First-principles data

compound; symmetry; functional; remark; formation energy referenced to the Pm phases of In₃GaTeS₃ and In₃GaTeSe₃ [meV per atom]
In₃GaTeSeS₂; Pm; r2SCAN+D3(BJ); doubtful: it includes the strain energy of another functional's geometry; -3.856